First-principles data

* trigonal Te in P3121: PBEsol a-axis lattice constant 4.317 angstrom, unit-cell parameter c 5.956 angstrom [experiment: a = 4.457, c = 5.927 Å (hexagonal)]
* Ca₃GeO in #74, Bi replacing Ge, 1 out of 6: r²SCAN a-axis lattice constant 6.673 angstrom, unit-cell parameter b 9.460 angstrom, unit-cell parameter c 6.687 angstrom, mean dopant–neighbour distance over the 12 closest atoms 3.409 angstrom, change in cell volume per atom 1.197 %
* CoAl₂ in #164, Ga replacing Al, 12.5% Ga substitution: PBEsol a-axis lattice constant 2.758 angstrom, unit-cell parameter c 6.060 angstrom, mean dopant–neighbour distance over the 3 closest atoms 2.449 angstrom, change in cell volume per atom -0.014 %
* EuCo₉Si₂ in #141: PBEsol a-axis lattice constant 9.553 angstrom, unit-cell parameter c 6.213 angstrom
* Y2Sc2In3N7 in Imm2, C substituting for N (site 1 of 7), 14.3% C: r²SCAN a-axis lattice constant 3.320 angstrom, unit-cell parameter b 4.795 angstrom, unit-cell parameter c 23.04 angstrom, mean dopant–neighbour distance over the 6 closest atoms 2.370 angstrom, change in cell volume per atom 1.648 %
* NiO₈ICl in #146: r²SCAN+rVV10 a-axis lattice constant 4.928 angstrom, unit-cell parameter c 21.42 angstrom
* Mn₂IrCoGe₂ in #187, Ru replacing Ir, 1 out of 6: PBEsol a-axis lattice constant 4.152 angstrom, unit-cell parameter c 5.157 angstrom, mean dopant–neighbour distance over the 11 closest atoms 2.604 angstrom, change in cell volume per atom -0.483 %
* PbSnO₂ in #11: rev-vdW-DF2 a-axis lattice constant 4.976 angstrom, unit-cell parameter b 3.970 angstrom, unit-cell parameter c 7.796 angstrom, mass density 7.720 g/cm3, average nearest-neighbor distance 2.229 angstrom, ∠(a, c) of the conventional cell 91.16 deg